r2SCAN predicts that Al5 Sr1 Y4 (P4/mmm, #123) has a ΔE$_{f}$ of -0.37 eV atom⁻¹.
r2SCAN predicts that LiCuPu2O8 (Cmmm) has a ΔE$_{f}$ of -2.15 eV atom⁻¹.
r²SCAN+U predicts that Co1 Np1 O6 Sr2 (P2$_{1}$/c, #14) has a ΔE$_{f}$ of -2.86 eV atom⁻¹.
r2SCAN predicts that Ac6OsO12 (R-3) has a ΔE$_{f}$ of -3.13 eV atom⁻¹.